Computed values

| Compound | System | Method | Remark | Transition level below conduction band (+2/0) [eV] | Transition level above valence band (+2/0) [eV] |
|---|---|---|---|---|---|
| hole-induced peroxide defect (self-trapped holes, net charge +2) in underdense amorphous InGaZnO$_4$ (4.75 g/cm³) | in a few-Å radius around an O site at the VB edge, original nearest neighbors Zn 1.91 Å, Zn 1.98 Å, In 2.06 Å | HSE | a learned potential made the glass; not checked against measurements, and a related check on crystals missed; one site in one model | 1.99 | 0.73 |